First-principles data

- bare copper(111), reaction RuCp2 → C10H9Ru* + H* (by C-H scission; RuCp2 = bis(cyclopentadienyl)ruthenium) at a full inhibitor layer of 3-hexyne (bound by hexyne → C6H9* + ½ H2; 2.7 per nm²), simulation cell cross-section 1.48 nm²: r²SCAN+rVV10 (remark: not checked against measurements; the inhibitors move aside, over an unknown barrier) reaction energy (from the separated reactants to the adsorbed products) 0.35 eV